| Compound | Symmetry | Case | Method | Remark | Result |
|---|---|---|---|---|---|
| cubic silicon carbide | F-43m, no. 216 | Si vacancy at the C core of the Lomer dislocation, Burgers vector 1/2⟨110⟩, line along ⟨110⟩, glide plane (001), core structure: 5/7 ring, one defect per 12.3 Å of line | r2SCAN meta-GGA | this method missed its lab check in Si; the crystal between the cell's cores is strongly sheared; a neighbour fills the vacancy at the core or in the bulk | binding energy to the dislocation (positive = attractive) at a Fermi level 0.34 eV above the VBM 2.36 eV; binding energy to the dislocation (positive = attractive) at a Fermi level 1.66 eV above the VBM 3.39 eV |
| Si | Fd-3m | interstitial Ru at the perfect screw dislocation, Burgers vector 1/2⟨110⟩, line along ⟨110⟩, core structure: glide set, reconstructed with a double period, one defect per 15.4 Å of line | r2SCAN meta-GGA | this method missed its lab check | defect–dislocation binding energy for q = 0, positive for attraction 0.97 eV |
| cubic gallium phosphide | F-43m, no. 216 | Ni substituting for Ga at the P core of the Lomer edge dislocation, Burgers vector 1/2⟨110⟩, line along ⟨110⟩, glide plane (001), core structure: 5/7 ring, one defect per 15.4 Å of line | r2SCAN meta-GGA | this method missed its lab check in Si; may be much too strong, as the cell's other dislocations add to the shear; includes the potential of a charged line, which depends on the cell; the crystal between the cell's cores is strongly sheared | defect–dislocation binding energy for q = -1, positive for attraction 0.84 eV; defect–dislocation binding energy for q = -2, positive for attraction 1.30 eV |